Computed values

methylated amorphous SiO2 (a model of SiOCH), with 2.8 Si-CH3 and 1.4 OH per nm², reaction O-H* + CoCp2 → O-Co(C5H5)* + CpH (CoCp2 = bis(cyclopentadienyl)cobalt) at a full inhibitor layer of acetic acid (bound by AcOH + OH* → C2H3O2* + H2O; 0.7 per nm²), 1.45 nm² cell, gas at 10 Pa
functional: transition-state theory on optB88-vdW//r²SCAN+rVV10
remark: not checked against measurements; from a constrained structure, not a true saddle; one patch of a glass that a learned potential made; the slab may have a lower form; the true top may be higher; with estimated vibrations
Arrhenius E_a of the reaction from the adsorbed state at 250 °C: 1.55 eV
log10 k_fwd (k_fwd in s⁻¹, adsorbed reactant) at 250 °C: -2.9
decadic logarithm of the reverse reaction rate constant, k in s⁻¹, at 250 °C: 7.1
log10 of the fraction of impinging molecules that react at 250 °C: -12.9

gas-phase reaction MoOF4 + cyclo[NHSiH2NHSiH2] → Mo(cyclo[NSiH2NHSiH2])(OH)F4, second reactant: a molecular model of a silazane ring of two Si; surface modeled: silicon nitride
functional: ωB97X-D3(BJ)
Hirshfeld partial charge on the Mo atom of the first reactant: 1.13 e

formation of solid molybdenum from MoO2I2(g) and 3/2 HCHO(g) with evolution of 3/2 CO2(g), 1/2 H2O(g) and 2 HI(g)
functional: r²SCAN+rVV10//rev-vdW-DF2
remark: this method missed its lab check, putting depositions too far uphill
E_elec(products) − E_elec(reactants): -0.02 eV
reaction Gibbs energy at 200 °C with all gaseous species at partial pressures of 1 bar: -0.89 eV
reaction Gibbs energy at 300 °C with all gaseous species at partial pressures of 1 bar: -1.05 eV
reaction Gibbs energy at 400 °C with all gaseous species at partial pressures of 1 bar: -1.21 eV

bare, unpassivated (0001) surface of the α polymorph of Al2O3, C atom (bonded to 3 H and Ga; C-Ga 1.99 Å) of intact adsorbed GaMe3, surface coverage 0.73 nm⁻²
functional: HSE06 ΔSCF on r²SCAN+rVV10 geometries
remark: its lab check passed, but had no case like this; at best metastable, as a reacted form is lower
carbon 1s ionisation energy referred to the adsorbate-free surface's vacuum level after calibration against a single measured line: 289.63 eV

gaseous Ru(OAc)3, name: tris(acetato)ruthenium
functional: ωB97M-V//ωB97X-D3(BJ)
Ru 4d character of the excess-electron orbital in the relaxed anion: 90 %
O 2p character of the excess-electron orbital in the relaxed anion: 7 %
RMS orbital radius of the additional electron in the relaxed negative ion: 1.2 Å

AlN(0001), with NH2 on three in four of the top Al atoms and NH3 on the rest, reaction N-H* + Ru(cymene)(chd) → N-Ru(cymene)(chd·H)* (Ru(cymene)(chd) = (1,3-cyclohexadiene)(p-cymene)ruthenium), 1.00 nm² cell
functional: optB88-vdW//r²SCAN+rVV10
remark: r2SCAN+rVV10 missed its lab check on barriers; a higher saddle may lie on the way; a lower path may exist; crowded by its periodic images; the polar slab has an unscreened field
barrier height measured from the adsorbed state: 2.22 eV
ΔE‡ relative to the separated reactants: 1.09 eV

gaseous GaCl2(AsH3), name: (arsine)dichlorogallium
functional: binary-encounter-Bethe (BEB) theory on Hartree-Fock orbitals with an ωB97M-V threshold
remark: not checked against measurements
total electron impact ionisation cross-section at 70 eV: 14.1 Å²
total electron impact ionisation cross-section at 100 eV: 13.4 Å²
total electron impact ionisation cross-section at 200 eV: 10.4 Å²
total electron impact ionisation cross-section at 500 eV: 6.07 Å²
total electron impact ionisation cross-section at 1000 eV: 3.71 Å²

Si2N2O (disilicon dinitride oxide) [Cmc21], defect pair of a vacancy on the O sublattice and the H interstitial, charge -2, C1 symmetry, local vibrational mode: the only one, mainly a stretch of Si-H
functional: r²SCAN
mode kinetic energy fraction on the defect H: 0.97
fractional contribution to the mode kinetic energy from a Si neighbour 1.56 Å away from the H of the defect: 0.02